rev-vdW-DF2 gives Al(CH3CH(CH2)CH3)3 adsorbed on Al-terminated θ-CuAl2(001) precovered with 1.6 Me-amd per nm² (1.83 nm² cell, Me-amd: N,N'-dimethylacetamidinate) a shortest Al-Al bond length at the adsorbate/surface interface of 2.63 Å, a nearest surface Al distance from adsorbate C of 2.16 Å, a longest Al–C bond in the adsorbed species of 2.40 Å and a longest C-C bond length in the adsorbate of 1.55 Å.

rev-vdW-DF2 predicts that the band of the antisymmetric N-H stretch of weakly hydrogen-bonded NH2 bonded to Si (4 modes per cell) at the reacting site before the step Ru(chd)(CO)3 → Ru(chd)(CO)2* + CO (chd = 1,3-cyclohexadiene) on (0001) surface of β-Si3N4 bearing 6.0 NH2 and 6.0 NH per square nanometer (lateral cell size 1.5 nm²) (remark: not checked against measurements) has an absolute IR intensity A per cell (E-field perpendicular to the surface) of 15 km/mol.

RPBE on rescaled r2SCAN geometries gives one helium atom introduced into the amorphous Ti35Si22N43 structure (one model cell, saddle point controlling the easiest unbounded migration path, neighbouring Ti (1.93, 2.21 Å) and N (2.25 Å), no ZPE) (remark: not checked against measurements; for H in metallic glasses such barriers are mostly above the measured ones; a learned potential made the glass) an activation energy of permeation per atom, from He gas of 2.77 eV.

HISS predicts that a substitutional As impurity at the In site (As_In) in zinc-blende InP (spin state with total moment 1 μB for defect charge +1 and 0 μB for defect charge 0) has a mass-weighted lattice relaxation ΔQ between the +1 and 0 charge states of 1.69 amu^½ Å and a max. atomic displacement, +1/0 of 0.09 Å.

HSE predicts that a substitutional Nb impurity at the Hf site complexed with a substitutional Sr impurity at the Hf site (Nb_Hf–Sr_Hf) in monoclinic HfO2 (charge 0, spin 1/2, about C1 symmetry, nucleus: Hf with 7 O at 1.97 to 2.41 Å, 2.09 Å from the atom with the most spin) (remark: this charge is never the stable one; the isotropic part lacks core polarization) has a principal component of A(¹⁷⁷Hf) with the smallest absolute value of -22.4 MHz, a ¹⁷⁷Hf principal hyperfine coupling constant (middle by magnitude) of -24.1 MHz and a ¹⁷⁷Hf principal hyperfine coupling constant (largest in magnitude) of -26.3 MHz.

G0W0@ωB97X-D3(BJ)//ωB97X-D3(BJ) gives gaseous MnEt(CO)5 (name: pentacarbonyl(ethyl)manganese) (remark: not checked against measurements) a binding energy of occupied level 7 counted down from the HOMO, degenerate levels counted once of 14.2 eV, a binding energy of occupied level 8 counted down from the HOMO, degenerate levels counted once of 14.6 eV, a binding energy of occupied level 9 counted down from the HOMO, degenerate levels counted once of 14.7 eV, a binding energy of occupied level 10 counted down from the HOMO, degenerate levels counted once of 15.0 eV, a binding energy of occupied level 11 counted down from the HOMO, degenerate levels counted once of 15.0 eV and a binding energy of occupied level 12 counted down from the HOMO, degenerate levels counted once of 15.9 eV.

r²SCAN predicts that a Ga atom (bonded to 4 O; 3.87 Å from the defect) at interstitial H (charge -1; as H on metal; nearest metals Ga at 1.6 Å, Ga at 1.9 Å, Ga at 2.6 Å, Ga at 2.9 Å and Ga at 3.0 Å) in amorphous In-Ga oxide (In:Ga = 1:5) (remark: not checked against measurements; a learned potential made the glass; usually not the lowest form at this charge; without the cell's charged background, about 0.2 eV higher per unit of positive charge; with the core hole its sign may differ) has a Ga 1s binding energy shift in the initial-state approximation, relative to the Ga mean in the pristine film of -0.13 eV and an initial-state contribution to the Ga 1s binding energy shift, referenced to the same atom with no defect present of -0.31 eV.

r2SCAN-D4//ωB97X-D3(BJ) predicts that the gas-phase protolysis MgCp2 + HCOOH → Mg(HCOO)Cp + CpH (remark: the same calculation in ωB97M-V missed its lab check on activation energies) has an activation enthalpy ΔH‡ at 298 K for the singlet pathway from isolated reactants of -41.2 kJ mol⁻¹.